First-principles data

InGaO3 (R3c), neutral O interstitial, 40-atom cell
functional: PBE0@PBE
computed widest gap near the Fermi level: 3.939 eV
computed gap between filled and empty levels: 3.939 eV
measured: undoped InGaO3 (β-Ga2O3 type, C2/m): band gap 3.3 eV (approximate)